First-principles data

## La3Al3N2O6 (space group Cm)
DFT (PBEsol) results
shortest Al–neighbor distance in the first coordination shell: 1.688 Å
maximum distance from Al to its first-shell neighbors: 1.919 Å

## gold aluminum chloride AuAlCl4 (space group C2/m)
PBE+D3(BJ) results
shortest Al–neighbor distance in the first coordination shell: 2.316 Å
maximum distance from Al to its first-shell neighbors: 2.365 Å